[transition-state theory on r²SCAN+rVV10] (0001) surface of fluorinated α-Al2O3, 15.3 F atoms/nm², ligand transfer F* + BCl3 → Cl* + BFCl2, which hands Cl to a top Al atom (originally bonded to 3 O and 3 F), A = 1.37 nm² per surface cell (remark: this method missed its lab check on barriers; a surface atom is also pulled from its site): base-10 logarithm of the forward rate per unoccupied site in s⁻¹, from the gas at 1 Torr, 150 °C = -27.8, base-10 logarithm of the forward rate per unoccupied site in s⁻¹, from the gas at 1 Torr, 250 °C = -22.1, base-10 logarithm of the forward rate per unoccupied site in s⁻¹, from the gas at 1 Torr, 350 °C = -18.2, log10 k (k in s⁻¹) at 150 °C, starting from the adsorbed state = -20.1, log10 k (k in s⁻¹) at 250 °C, starting from the adsorbed state = -13.9, log10 k (k in s⁻¹) at 350 °C, starting from the adsorbed state = -9.8
[transition-state theory on rev-vdW-DF2//r²SCAN+rVV10] β-ZrF4(100) with one additional formula unit of ZrF4, ligand transfer F* + SiCl4 → Cl* + SiFCl3, which hands Cl to the added Zr atom (originally bonded to 6 F), A = 1.54 nm² per surface cell (remark: r2SCAN+rVV10 missed its lab check on barriers): base-10 logarithm of the forward rate per unoccupied site in s⁻¹, from the gas at 1 Torr, 150 °C = -4.6, base-10 logarithm of the forward rate per unoccupied site in s⁻¹, from the gas at 1 Torr, 250 °C = -3.7, base-10 logarithm of the forward rate per unoccupied site in s⁻¹, from the gas at 1 Torr, 350 °C = -3.1, log10 k (k in s⁻¹) at 150 °C, starting from the adsorbed state = 3.3, log10 k (k in s⁻¹) at 250 °C, starting from the adsorbed state = 4.8, log10 k (k in s⁻¹) at 350 °C, starting from the adsorbed state = 5.8
[transition-state theory on RPBE//r²SCAN+rVV10] clean Si(001)-2×1 with rebonded SB steps, reaction SiHCl3(g) → SiCl3* + H* (dissociative adsorption) at the two atoms of the upper terrace's last dimer (bare Si and bare Si), 4.73 nm² cell (remark: r2SCAN+rVV10 missed its lab check on barriers; the steps were kept buckled, though a level form with spins is lower in some methods): log10 of the rate in s⁻¹ per unoccupied site for gas-phase reactant at 1 Torr crossing the barrier at 400 °C = -3.3, log10 of the rate in s⁻¹ per unoccupied site for gas-phase reactant at 1 Torr crossing the barrier at 600 °C = -2.2, log10 of the rate in s⁻¹ per unoccupied site for gas-phase reactant at 1 Torr crossing the barrier at 800 °C = -1.5, log10 of the rate in s⁻¹ per unoccupied site for gas-phase reactant at 1 Torr crossing the barrier at 1000 °C = -0.9
[transition-state theory on rev-vdW-DF2//r²SCAN+rVV10] α-cristobalite SiO2(101) with a single-silanol density of 4.9 × 10^14 cm⁻², etch step (*O)SiF3 + HF(g) → *OH + SiF4(g) (HF breaking the last Si-O back bond, with a neighbouring group of the surface as the proton's relay; once the site has reacted with 2 HF), A = 1.63 nm² per surface cell (remark: r2SCAN+rVV10 missed its lab check on barriers): base-10 logarithm of the forward rate per unoccupied site in s⁻¹, from the gas at 1 Torr, 250 °C = -10.5, base-10 logarithm of the forward rate per unoccupied site in s⁻¹, from the gas at 1 Torr, 600 °C = -6.1, log10 k (k in s⁻¹) at 25 °C, starting from the adsorbed state = -19.4, log10 k (k in s⁻¹) at 250 °C, starting from the adsorbed state = -6.7, log10 k (k in s⁻¹) at 600 °C, starting from the adsorbed state = 0.1
[transition-state theory on RPBE//r²SCAN+rVV10] clean 2×1 two-atomic-layer Ge film on Si(001), reaction Si2H6(g) → Si2H5* + H* (dissociative adsorption) at the two atoms of one dimer (bare Ge and bare Ge), lateral cell area of 2.36 nm² (remark: r2SCAN+rVV10 missed its lab check on barriers): log10 of the rate in s⁻¹ per unoccupied site for gas-phase reactant at 1 Torr crossing the barrier at 400 °C = -5.0, log10 of the rate in s⁻¹ per unoccupied site for gas-phase reactant at 1 Torr crossing the barrier at 600 °C = -3.4, log10 of the rate in s⁻¹ per unoccupied site for gas-phase reactant at 1 Torr crossing the barrier at 800 °C = -2.4, log10 of the rate in s⁻¹ per unoccupied site for gas-phase reactant at 1 Torr crossing the barrier at 1000 °C = -1.7
[transition-state theory on ωB97M-V//r²SCAN+rVV10] amorphous Ta2O5 surface with an OH density of 4.7 nm⁻², reaction O-HfCl3* + H2O → O-HfCl2(OH)* + HCl (co-reactant's ligand exchange; following O-H* + HfCl4 → O-HfCl3* + HCl; the grafted Hf is bonded to two O and one OH of the surface), lateral cell area of 1.27 nm² (remark: r2SCAN+rVV10 missed its lab check on barriers; a lower path may exist; one patch of a glass that a learned potential made; other bonds change too; the barrier may be largely the molecule's release from another site; the products lie above the transition state): log10 of the rate in s⁻¹ per unoccupied site for gas-phase reactant at 1 Torr crossing the barrier at 200 °C = 2.3, log10 of the rate in s⁻¹ per unoccupied site for gas-phase reactant at 1 Torr crossing the barrier at 300 °C = 2.3, log10 of the rate in s⁻¹ per unoccupied site for gas-phase reactant at 1 Torr crossing the barrier at 400 °C = 2.4, log10 k (s⁻¹) for barrier crossing from the adsorbed state, 100 °C = 1.1, log10 k (s⁻¹) for barrier crossing from the adsorbed state, 200 °C = 3.6, log10 k (s⁻¹) for barrier crossing from the adsorbed state, 300 °C = 5.1
[transition-state theory on RPBE//r²SCAN+rVV10] stepped 4H-SiC(000-1) surface with bilayer steps, H-terminated except at the reaction site, reaction H(g) + Cl* → HCl(g) (abstraction by a radical) at a surface Si atom at a step's edge, co-adsorbed H on an adjacent Si, slab supercell with 2.62 nm² surface area per side (remark: r2SCAN+rVV10 missed its lab check on barriers): log10 of the rate in s⁻¹ per unoccupied site for gas-phase reactant at 1 Torr crossing the barrier at 1100 °C = 4.2, log10 of the rate in s⁻¹ per unoccupied site for gas-phase reactant at 1 Torr crossing the barrier at 1350 °C = 4.4, log10 of the rate in s⁻¹ per unoccupied site for gas-phase reactant at 1 Torr crossing the barrier at 1600 °C = 4.6
[transition-state theory on HSE06-D3(BJ)//r²SCAN+rVV10] H-covered pseudomorphic Si0.75Ge0.25(001)-2×1 with the in-plane lattice of Si, film strain −1.0%, reaction Si2H6(g) + H* → SiH3* + SiH4(g) (exchange with a surface group; the molecule's Si atom gives one of its own H atoms to the leaving group, and takes the surface's) at a surface Si atom, lateral cell area of 2.36 nm² (remark: not checked against measurements; one random arrangement of the alloy): log10 of the rate in s⁻¹ per unoccupied site for gas-phase reactant at 1 Torr crossing the barrier at 400 °C = -8.2, log10 of the rate in s⁻¹ per unoccupied site for gas-phase reactant at 1 Torr crossing the barrier at 600 °C = -5.7, log10 of the rate in s⁻¹ per unoccupied site for gas-phase reactant at 1 Torr crossing the barrier at 800 °C = -4.1, log10 of the rate in s⁻¹ per unoccupied site for gas-phase reactant at 1 Torr crossing the barrier at 1000 °C = -3.0, log10 k (s⁻¹) for barrier crossing from the adsorbed state, 400 °C = -1.4, log10 k (s⁻¹) for barrier crossing from the adsorbed state, 600 °C = 1.8
[transition-state theory on r²SCAN+rVV10] Ge(110) surface with all other surface sites capped by H, reaction SbH3(g) → SbH2* + H* (dissociative adsorption) at two bonded surface atoms (bare Ge and bare Ge), lateral cell area of 1.36 nm² (remark: this method missed its lab check on barriers): log10 of the rate in s⁻¹ per unoccupied site for gas-phase reactant at 1 Torr crossing the barrier at 300 °C = 3.0, log10 of the rate in s⁻¹ per unoccupied site for gas-phase reactant at 1 Torr crossing the barrier at 400 °C = 2.9, log10 of the rate in s⁻¹ per unoccupied site for gas-phase reactant at 1 Torr crossing the barrier at 500 °C = 2.9, log10 k (s⁻¹) for barrier crossing from the adsorbed state, 300 °C = 8.2, log10 k (s⁻¹) for barrier crossing from the adsorbed state, 400 °C = 8.8, log10 k (s⁻¹) for barrier crossing from the adsorbed state, 500 °C = 9.3
[transition-state theory on r²SCAN+rVV10] H-covered diamond(001)-2×1, reaction CH3(g) + H* → CH4(g) (abstraction by a radical) at a surface C atom, lateral cell area of 1.01 nm² (remark: this method missed its lab check on barriers): log10 of the rate in s⁻¹ per unoccupied site for gas-phase reactant at 1 Torr crossing the barrier at 700 °C = 2.1, log10 of the rate in s⁻¹ per unoccupied site for gas-phase reactant at 1 Torr crossing the barrier at 900 °C = 2.5, log10 of the rate in s⁻¹ per unoccupied site for gas-phase reactant at 1 Torr crossing the barrier at 1100 °C = 2.8
[transition-state theory on HSE06-D3(BJ)//r²SCAN+rVV10] bare rutile TiO2(110), etch step Br2(g) → Br (on 1 O) + Br (on 1 Ti) (Br2 breaking its Br-Br bond), 1.15 nm² cell (remark: not checked against measurements; sensitive to the slab's thickness): base-10 logarithm of the forward rate per unoccupied site in s⁻¹, from the gas at 1 Torr, 250 °C = -1.1, base-10 logarithm of the forward rate per unoccupied site in s⁻¹, from the gas at 1 Torr, 600 °C = 0.1, log10 k (k in s⁻¹) at 25 °C, starting from the adsorbed state = -5.5, log10 k (k in s⁻¹) at 250 °C, starting from the adsorbed state = 2.0, log10 k (k in s⁻¹) at 600 °C, starting from the adsorbed state = 6.1
[transition-state theory on ωB97M-V//r²SCAN+rVV10] GaN(10-10) surface terminated by one NH2 per top-layer Ga and one H per top-layer N, reaction N-GaMe2* + H → N-GaMe(CH2)* + H2 (hydrogen abstraction by a radical; following N-H* + GaMe3 → N-GaMe2* + CH4; the grafted Ga is bonded to one N and one NH2 of the surface), lateral cell area of 0.99 nm² (remark: not checked against measurements): log10 of the rate in s⁻¹ per unoccupied site for gas-phase reactant at 1 Torr crossing the barrier at 100 °C = 0.8, log10 of the rate in s⁻¹ per unoccupied site for gas-phase reactant at 1 Torr crossing the barrier at 200 °C = 1.7, log10 of the rate in s⁻¹ per unoccupied site for gas-phase reactant at 1 Torr crossing the barrier at 300 °C = 2.3, log10 of the rate in s⁻¹ per unoccupied site for gas-phase reactant at 1 Torr crossing the barrier at 400 °C = 2.7
[transition-state theory on HSE06-D3(BJ)//r²SCAN+rVV10] NH2/NH-terminated β-Si3N4(0001) (6.0 NH2 nm⁻², 6.0 NH nm⁻²), reaction N-SiH(NMe2)2* + H → N-SiH(NMe2)(NMeCH2)* + H2 (hydrogen abstraction by a radical; following N-H* + SiH(NMe2)3 → N-SiH(NMe2)2* + HNMe2; the grafted Si is bonded to one NH of the surface), lateral cell area of 1.50 nm² (remark: not checked against measurements): log10 of the rate in s⁻¹ per unoccupied site for gas-phase reactant at 1 Torr crossing the barrier at 100 °C = 5.4, log10 of the rate in s⁻¹ per unoccupied site for gas-phase reactant at 1 Torr crossing the barrier at 200 °C = 5.4, log10 of the rate in s⁻¹ per unoccupied site for gas-phase reactant at 1 Torr crossing the barrier at 300 °C = 5.4, log10 of the rate in s⁻¹ per unoccupied site for gas-phase reactant at 1 Torr crossing the barrier at 400 °C = 5.4
[transition-state theory on HSE06-D3(BJ)//r²SCAN+rVV10 with a ωB97M-V cluster correction] otherwise H-covered Ge(001)-2×1, reaction GeH4(g) → GeH3* + H* (dissociative adsorption; GeH3 goes to the Ge atom and H to the Sn atom) at the two atoms of one dimer (bare Ge and bare Sn), 2.56 nm² cell (remark: r2SCAN+rVV10 missed its lab check on barriers): log10 of the rate in s⁻¹ per unoccupied site for gas-phase reactant at 1 Torr crossing the barrier at 300 °C = -4.6, log10 of the rate in s⁻¹ per unoccupied site for gas-phase reactant at 1 Torr crossing the barrier at 400 °C = -3.5, log10 of the rate in s⁻¹ per unoccupied site for gas-phase reactant at 1 Torr crossing the barrier at 500 °C = -2.6, log10 k (s⁻¹) for barrier crossing from the adsorbed state, 300 °C = 1.4, log10 k (s⁻¹) for barrier crossing from the adsorbed state, 400 °C = 3.1, log10 k (s⁻¹) for barrier crossing from the adsorbed state, 500 °C = 4.3
[transition-state theory on r²SCAN+rVV10] clean Si(001)-2×1, with one Ga atom in the nearest like top site that isn't bonded to the site, reaction SiH4(g) → SiH3* + H* (dissociative adsorption) at the two atoms of one dimer (bare Si and bare Si), 2.36 nm² cell (remark: this method missed its lab check on barriers): log10 of the rate in s⁻¹ per unoccupied site for gas-phase reactant at 1 Torr crossing the barrier at 400 °C = 3.1, log10 of the rate in s⁻¹ per unoccupied site for gas-phase reactant at 1 Torr crossing the barrier at 600 °C = 3.1, log10 of the rate in s⁻¹ per unoccupied site for gas-phase reactant at 1 Torr crossing the barrier at 800 °C = 3.1, log10 of the rate in s⁻¹ per unoccupied site for gas-phase reactant at 1 Torr crossing the barrier at 1000 °C = 3.2, log10 k (s⁻¹) for barrier crossing from the adsorbed state, 400 °C = 9.7, log10 k (s⁻¹) for barrier crossing from the adsorbed state, 600 °C = 10.3
[transition-state theory on HSE06-D3(BJ)//r²SCAN+rVV10] uncovered Si0.25Ge0.75(001) growth surface with 2×1 surface symmetry, reaction SiH4(g) → SiH3* + H* (dissociative adsorption) at the two atoms of one dimer (bare Si and bare Si), lateral cell area of 2.51 nm² (remark: r2SCAN+rVV10 missed its lab check on barriers; one random arrangement of the alloy): log10 of the rate in s⁻¹ per unoccupied site for gas-phase reactant at 1 Torr crossing the barrier at 300 °C = 3.7, log10 of the rate in s⁻¹ per unoccupied site for gas-phase reactant at 1 Torr crossing the barrier at 400 °C = 3.6, log10 of the rate in s⁻¹ per unoccupied site for gas-phase reactant at 1 Torr crossing the barrier at 500 °C = 3.5, log10 k (s⁻¹) for barrier crossing from the adsorbed state, 300 °C = 9.8, log10 k (s⁻¹) for barrier crossing from the adsorbed state, 400 °C = 10.1, log10 k (s⁻¹) for barrier crossing from the adsorbed state, 500 °C = 10.3